Computed values

crystal; symmetry; theory; heat of formation [eV per atom]
In₃Al₂AsSb₄; No. 160; r2SCAN+SOC; -0.3
RbKIn₂PbSn; No. 44; DFT-HSE06; -0.2